Formula; Case; Method; Remark; Result
a-SiO2 surface, OH coverage 4.1 nm⁻²; "etch step (*O)Si(OH)3 + H2O(g) + H2O(g) → *OH + H2O(g) + Si(OH)4(g) (H2O breaking the last Si-O back bond, with a second H2O as the proton's relay; once the site has reacted with 1 H2O), one Si at the site coordinated before the step to O at 1.61, 1.62, 1.63 and 1.64 Å, 1.45 nm² simulation cell"; transition-state theory on r2SCAN+rVV10; "this method missed its lab check on barriers; a higher saddle may lie on the way; one patch of a glass that a learned potential made; one site of one small amorphous model; the products lie above the transition state; the surface is metastable, as it has a lower form"; "log10 of the first-order rate constant in s⁻¹ for reaction of the adsorbed reactant at 25 °C -16.6; log10 of the first-order rate constant in s⁻¹ for reaction of the adsorbed reactant at 250 °C -4.6; log10 of the first-order rate constant in s⁻¹ for reaction of the adsorbed reactant at 600 °C 1.7"
amorphous InGaZnO_x (In/Ga/Zn molar ratio 5/1/6); "In atom (bonded to 5 O; 3.96 Å from the defect) at an O vacancy (charge 0; the missing O was bonded to 1 In, 1 Ga and 2 Zn; nearest metals Ga at 1.4 Å, Zn at 1.6 Å, Zn at 1.7 Å, In at 2.7 Å and Zn at 3.3 Å)"; LAK on r2SCAN geometries; "such values missed their lab check, which had only other elements; a learned potential made the glass"; ¹¹⁵In NMR quadrupolar coupling parameter C_Q -260 MHz
amorphous In-Ga-Zn oxide (In:Ga:Zn = 1:1:4); "O atom (bonded to 1 In and 3 Zn; to 1 In and 2 Zn without the defect; 2.58 Å from the defect) at interstitial H (charge -1; as H on metal; nearest metals Zn at 1.6 Å, Zn at 1.7 Å, In at 2.9 Å, In at 2.9 Å and Zn at 3.0 Å)"; r2SCAN; "such values missed their lab check; a learned potential made the glass; usually not the lowest form at this charge"; "¹⁷O quadrupole coupling C_Q (eQV_zz/h) 2.52 MHz; EFG tensor asymmetry 0.71"
an O vacancy in amorphous In-Ga oxide (In:Ga = 1:1); 180-atom sample no. 3; r2SCAN + transition-state theory; "a learned potential made the glass; not checked against measurements; corrected for the glass's own relaxation"; log10 of the frequency factor D0 for diffusion in cm²/s, charge +2, 100–400 °C -0.5
perovskite BaZrO3 with 1 Bi and 1 Li both substituting for Ba per 8 formula units; stress-free P4mm structure, most stable ordering found, pseudocubic frame with a ≤ b ≤ c; PBEsol; not checked against measurements; "a-axis length 4.167 Å; b 4.167 Å; lattice parameter c 4.175 Å; V_cell/Z 72.49 Å3; average cation–anion–cation bond angle between linked octahedra 167.6 °"
the aqueous cleavage of the Si-O bond of Si(OH)3-OSn(OH)3 (a cluster model of a silicate of Sn) by water; 3 further explicit waters, in pure water, associative path; B3LYP-D4/C-PCM; "this method missed its lab check; the metal has fewer neighbors than in many solids, so may react far more easily than its film; the metal may hold too few waters; forms with a further bridge, which can be much lower, were left out"; free energy rise between the two structures that determine the ωB97M-V barrier (25 °C) 77.1 kJ mol⁻¹
bare Cu(100); ordered monolayer of the alkyne C8H6 (R-C≡CH → RCC* + ½ H2, R = phenyl), 3.94 molecules per nm², 2 per cell; rev-vdW-DF2; -; "average number of bonds formed with the substrate 6 per molecule; average adsorbate–substrate bond length d(C–Cu) 2.13 Å"
antiferrodistortive strontium titanate; substitutional platinum impurity at the titanium site (Pt_{Ti}), charge +1, spin 1/2, about C1 symmetry, nucleus: Pt with 6 O at 1.93 to 1.99 Å, part of the defect and with the most spin; DD-PBE0 on HSE06 geometries; "transition-metal guests' couplings missed their lab check; much of the isotropic part may be the PAW potential's error; some of the distortion may be the host's own; the orbital term is left out, and may be large"; isotropic ¹⁹⁵Pt hyperfine coupling constant A_iso -600 MHz